DFT results

1. 4H-SiC, Ti-for-Si substitution neighboring the O interstitial, 4H polytype, charge +1, spin 1/2, on the quasi-cubic site of Si, about Cs symmetry, nucleus: Ti with 1 O at 1.93 Å and 5 C at 1.97 to 2.83 Å, part of the defect, 2.35 Å from the atom with the most spin: DD-PBE0 on HSE06 geometries site spin magnetisation (Voronoi-cell integration) 0.139 electrons
2. a-InGaZnO<sub>4</sub> with 6.9 surface OH sites per nm², band of the bend of OH bonded to two Zn (the lower in wavenumber of 2 such; one mode per cell) at the reacting site after the step O-H* + HfCl4 → O-HfCl3* + HCl, in-plane cell area of 1.2 nm²: r2SCAN+rVV10 (remark: not checked against measurements; one small patch, and a learned potential made the glass; the product may have lower forms) integrated IR absorption intensity per cell, polarised along the surface normal 0.3 km/mol
3. a-In–Ga–Zn–O with cation ratio In:Ga:Zn = 1:3:6, Zn atom (bonded to 4 O; 2.77 Å from the defect) at an O vacancy holding two H (charge 0; as two H on metals; the missing O was bonded to 4 Zn; nearest metals Zn at 1.8 Å, Zn at 2.1 Å, Zn at 2.4 Å, Zn at 2.8 Å and Ga at 3.4 Å): r2SCAN (remark: such values missed their lab check; a learned potential made the glass) ⁶⁷Zn quadrupole coupling constant (C_Q) 38.6 MHz, quadrupolar asymmetry parameter η<sub>Q</sub> 0.23
4. clean Ge(001)-2x1, reaction InCl3(g) → InCl2* + Cl* (dissociative adsorption; the two halves go to neighbouring atoms of two dimers in one row) at whichever two nearby dimer atoms give the lowest path (bare Ge and bare Ge), A = 2.56 nm² per surface cell: rev-vdW-DF2//r2SCAN+rVV10 (remark: r2SCAN+rVV10 missed its lab check on barriers; a lower path may exist; a state with two lone dangling bonds may have a lower, spin-polarized form; other bonds change too; the saddle may be that of another motion) barrier for the reverse reaction 0.34 eV
5. SiH<sub>2</sub>I<sub>2</sub>* → SiHI<sub>2</sub>* + H* on I-precovered Co/Si-terminated CoSi(100) (5.1 I/nm²), in-plane cell area 1.17 nm²: rev-vdW-DF2 (remark: this method missed its lab check on clean surfaces' barriers; the layer rearranges into a higher form than its reference, and a lower one may exist; the search may have missed a lower arrangement of the layer; it binds differently on the clean surface; the clean surface's value is doubtful) E<sub>TS</sub>(covered) − E<sub>TS</sub>(clean), both relative to the gas phase 1.84 eV
6. fcc Cu Σ9 (221)/[1-10] symmetric tilt GB with S substituted for Cu, 0 K tensile test normal to the grain boundary with no lateral cell relaxation, one S atom for every 0.39 nm² of boundary, 80-site bicrystal model measuring 5.1 Å in its narrowest direction with a boundary every 12 Å: RPBE (remark: not checked against measurements) last normal stress before it first gives way 8.6 GPa
7. rearranged form of fluorinated wurtzite ZnO(10-10), with F, recoil ejection of F from the surface, F atom 1.93 Å below the topmost atom, with 3 F-Zn bonds to the surface, recoil along the outward surface normal, 1.34 nm² cell, 0 K: r2SCAN molecular dynamics (remark: not checked against measurements) threshold energy for recoil ejection 7.05 eV, ratio of threshold recoil energy to frozen-atom removal energy 1.13
8. non-crystalline In-Ga oxide of metal composition In:Ga = 1:2, O atom (bonded to 2 In and 1 Ga at 1.76 to 2.15 Å), no defects, quench #4: r2SCAN (remark: such values missed their lab check; a learned potential made the glass) ¹⁷O QCC (C_Q) 4.86 MHz, quadrupolar asymmetry parameter η<sub>Q</sub> 0.19